Calculated properties

## Ni₂Se₃ (space group #63)
hybrid DFT (HSE06) results
strong-absorption onset (α = 10 μm⁻¹): 1.706 eV
optical reflectance for 589 nm light: 39.65 %
optical constant n at 589 nm: 3.894
k at 589 nm: 1.362
optical constant n at 193 nm: 1.763
k at 193 nm: 1.579

## Zn₃Ni₂Hf₂ (space group #12)
vdW-DF-cx results
calculated band gap: 0.00 eV

## NiAgS₂ (space group #194), (0001)-plane biaxial strain: +2.25%
DFT (PBEsol) results
optical reflectance for 589 nm light: 51.56 %
optical constant n at 589 nm: 2.765
k at 589 nm: 2.942
optical constant n at 193 nm: 1.599
k at 193 nm: 0.950

## C₁₇H₁₅AsO₄ (space group #1)
rVV10 results
remark: doubtful: the cell isn't fully relaxed
calculated direct band gap: 2.832 eV

## La2CrRu3P4 (space group P-4m2)
DFT (r2SCAN) results
remark: doubtful
D(E) averaged from about 0.2 eV below to about 0.2 eV above EF: 0.514 states/eV per atom

## AlNi₂Pd (space group #123)
DFT (LDA) results
remark: doubtful: it includes the strain energy of another functional's geometry
E_f: -0.48 eV atom⁻¹

## InFe₆Si (space group #166), NSP calculation
DFT (LDA) results
average volume per atom: 11.1 Å3/atom

## GaAuSTe (space group #160), at the lattice parameters of InGaSTe
rev-vdW-DF2 results
D(E) averaged from about 0.2 eV below to about 0.2 eV above EF: 0.489 states/eV per atom
average Fermi velocity: 4.536 10⁵ m/s

## Cr₃Ti₃CN₅ (space group #156)
DFT (r2SCAN) results
D(E) averaged from about 0.4 eV below to about 0.4 eV above EF: 0.362 states/eV per atom
spin polarization near EF: 36.12 %
max. atomic spin moment ms: 2.876 Bohr magnetons

## GaFeCr₂N (space group #123), (001)-plane biaxial strain: -1.2%
DFT (r2SCAN) results
average volume per atom: 11.6 Å3/atom

## fcc Ar
PBEsol+D3+SOC results
remark: doubtful
hole eff. mass (directional harmonic avg.): 2.683 m0

## Ir₂SrO₆ (space group #162)
DFT (r2SCAN) results
average volume per atom: 14.1 Å3/atom